With PBE, we obtain for Pd₂YP₂ in I4/mmm, no. 139 a net magnetization of 0.00 μB per atom.